First-principles data

| Crystal | Case | Functional | Remark | Decadic logarithm of the uptake rate ratio r(Ru(0001))/r(Si3N4) at 150 °C | Decadic logarithm of the uptake rate ratio r(Ru(0001))/r(Si3N4) at 250 °C | Decadic logarithm of the uptake rate ratio r(Ru(0001))/r(Si3N4) at 350 °C |
|---|---|---|---|---|---|---|
| bare Ru(0001) versus amorphous Si3N4 with 4.3 NH2 and 4.3 NH per nm² | initial uptake of tricarbonyl(2,3-dimethylbutadiene)ruthenium after the inhibitor acetic acid (100 Pa; a layer with a one-molecule gap in each cell wherever it stays), precursor at 10 Pa | transition-state theory on rev-vdW-DF2//r²SCAN+rVV10 (no better than guessing on published processes) | this method missed its lab check on sticking probabilities; first steps on ideal surfaces, not a film's selectivity; one patch of a glass that a learned potential made; the slab has a lower form; this approach missed its lab check on selectivity; uptake on Ru(0001) is rough; uptake on Si3N4 is rough | -8.4 | -6.7 | -5.3 |